First-principles data

SiCl4 adsorbed on W(110), with half a layer of O in threefold hollows (2×1), coverage 0.88 per nm², intact | r2SCAN+rVV10 (remark: at best metastable, as a reacted form is lower in r2SCAN+rVV10) | shortest nonbonded distance from adsorbate Cl to surface W: 3.61 Å | largest change in Si-Cl bond length on adsorption: 0.010 Å